DFT results

chlorosodalite (Na4Al3Si3O12Cl) / r2SCAN / vibrational contribution to the free energy at 50 K 83 meV/atom / vibrational contribution to the free energy at 100 K 82 meV/atom / vibrational contribution to the free energy at 200 K 73 meV/atom / vibrational contribution to the free energy at 298 K 57 meV/atom / vibrational contribution to the free energy at 600 K -23 meV/atom / vibrational contribution to the free energy at 1000 K -181 meV/atom
β-GeS2 (P21/c) / r2SCAN+rVV10 / vibrational contribution to the free energy at 50 K 43 meV/atom / vibrational contribution to the free energy at 100 K 39 meV/atom / vibrational contribution to the free energy at 200 K 23 meV/atom / vibrational contribution to the free energy at 298 K -3 meV/atom / vibrational contribution to the free energy at 600 K -124 meV/atom / vibrational contribution to the free energy at 1000 K -341 meV/atom
Mn3Si (Fm-3m) / r2SCAN / vibrational contribution to the free energy at 50 K 46 meV/atom / vibrational contribution to the free energy at 100 K 44 meV/atom / vibrational contribution to the free energy at 200 K 34 meV/atom / vibrational contribution to the free energy at 298 K 14 meV/atom / vibrational contribution to the free energy at 600 K -88 meV/atom / vibrational contribution to the free energy at 1000 K -281 meV/atom
BaMg(SO4)2 (R-3) / r2SCAN / vibrational contribution to the free energy at 50 K 91 meV/atom / vibrational contribution to the free energy at 100 K 90 meV/atom / vibrational contribution to the free energy at 200 K 80 meV/atom / vibrational contribution to the free energy at 298 K 65 meV/atom / vibrational contribution to the free energy at 600 K -14 meV/atom / vibrational contribution to the free energy at 1000 K -170 meV/atom
Pd7Se4 (P21212) / r2SCAN / vibrational contribution to the free energy at 50 K 25 meV/atom / vibrational contribution to the free energy at 100 K 20 meV/atom / vibrational contribution to the free energy at 200 K -2 meV/atom / vibrational contribution to the free energy at 298 K -36 meV/atom / vibrational contribution to the free energy at 600 K -185 meV/atom / vibrational contribution to the free energy at 1000 K -441 meV/atom
Cs2KAgF6 (Fm-3m) / r2SCAN / vibrational contribution to the free energy at 50 K 32 meV/atom / vibrational contribution to the free energy at 100 K 27 meV/atom / vibrational contribution to the free energy at 200 K 4 meV/atom / vibrational contribution to the free energy at 298 K -30 meV/atom / vibrational contribution to the free energy at 600 K -174 meV/atom / vibrational contribution to the free energy at 1000 K -424 meV/atom
HfGa2 (I41/amd) / r2SCAN / vibrational contribution to the free energy at 50 K 26 meV/atom / vibrational contribution to the free energy at 100 K 22 meV/atom / vibrational contribution to the free energy at 200 K 1 meV/atom / vibrational contribution to the free energy at 298 K -31 meV/atom / vibrational contribution to the free energy at 600 K -174 meV/atom / vibrational contribution to the free energy at 1000 K -423 meV/atom
C4H2N3O4Rb (P21/c) / r2SCAN+rVV10 / vibrational contribution to the free energy at 50 K 151 meV/atom / vibrational contribution to the free energy at 100 K 149 meV/atom / vibrational contribution to the free energy at 200 K 140 meV/atom / vibrational contribution to the free energy at 298 K 127 meV/atom / vibrational contribution to the free energy at 600 K 63 meV/atom / vibrational contribution to the free energy at 1000 K -65 meV/atom
AgSiF5 (C2/c) / r2SCAN / vibrational contribution to the free energy at 50 K 64 meV/atom / vibrational contribution to the free energy at 100 K 61 meV/atom / vibrational contribution to the free energy at 200 K 48 meV/atom / vibrational contribution to the free energy at 298 K 27 meV/atom / vibrational contribution to the free energy at 600 K -72 meV/atom / vibrational contribution to the free energy at 1000 K -259 meV/atom
ordered CuGa0.5Al0.5S2 (I-42m) / r2SCAN / vibrational contribution to the free energy at 50 K 43 meV/atom / vibrational contribution to the free energy at 100 K 40 meV/atom / vibrational contribution to the free energy at 200 K 25 meV/atom / vibrational contribution to the free energy at 298 K 1 meV/atom / vibrational contribution to the free energy at 600 K -114 meV/atom / vibrational contribution to the free energy at 1000 K -324 meV/atom
Ca2SiO4 (P21/c) / r2SCAN / vibrational contribution to the free energy at 50 K 76 meV/atom / vibrational contribution to the free energy at 100 K 75 meV/atom / vibrational contribution to the free energy at 200 K 67 meV/atom / vibrational contribution to the free energy at 298 K 53 meV/atom / vibrational contribution to the free energy at 600 K -27 meV/atom / vibrational contribution to the free energy at 1000 K -186 meV/atom
YbI2 (P-3m1) / r2SCAN+rVV10 / vibrational contribution to the free energy at 50 K 12 meV/atom / vibrational contribution to the free energy at 100 K 2 meV/atom / vibrational contribution to the free energy at 200 K -34 meV/atom / vibrational contribution to the free energy at 298 K -82 meV/atom / vibrational contribution to the free energy at 600 K -274 meV/atom / vibrational contribution to the free energy at 1000 K -590 meV/atom